DFT results

Formula; Symmetry; System; Theory; Remark; Result
tetragonal O6 Pb2 Sn1 Ti1; P4mm; (110) biaxial strain, ε = +2.4%; PBEsol; -; strain normal to the (110) plane -1.651 %
orthorhombic Ir1 O8 Ru3; Cmmm; (010) biaxial strain, ε = -2%; GFN1-xTB (tight binding); -; volume 10.6 Å³/atom
SnPb2S3; Immm; +4.5% biaxial strain in the (001) plane; HSE06; doubtful: so small a gap may close between the k-points; theoretical band gap 0.10 eV
In2NAs; Pmn21; +2.4% biaxial strain in the (001) plane; MACE-MPA-0 (machine-learned potential); -; "energy relative to the unstrained cell 9.619 meV/atom; mean in-plane stress, positive in tension 2.886 GPa"
trigonal Al3 N1 P2; P3m1; -; PBEsol; -; lowest optical phonon at the zone centre (negative if imaginary) 86.39 cm⁻¹
orthorhombic Ge3 Si2 Sn1; Imm2; (001) biaxial strain, ε = -1.2%; PBEsol; -; lowest optical phonon at the zone centre (negative if imaginary) 58.68 cm⁻¹
B20 RuGe; -; (001) biaxial strain, ε = -0.75%; MACE-MPA-0+D3(BJ) (machine-learned potential); -; lowest optical phonon at the zone centre (negative if imaginary) 122.0 cm⁻¹
1T-VTe2; P-3m1; -; PBE+D3(BJ); -; net moment 0.25 μB/atom
Sn2GeSi3N8; Pm; -1% biaxial strain in the (001) plane; PBE+D3; -; theoretical band gap 2.05 eV
Zr2Ni8AgGa; R3m; -3% biaxial strain in the (0001) plane; PBE; -; strain normal to the (0001) plane 2.649 %
beta-GaS; P6_3/mmc; -; PBE+D3(BJ); -; lowest optical phonon at the zone centre (negative if imaginary) 22.42 cm⁻¹
tetragonal O6 Pb1 Sr2 Zr1; P4/mmm; -; HSE06@PBE; -; theoretical smallest direct gap 2.792 eV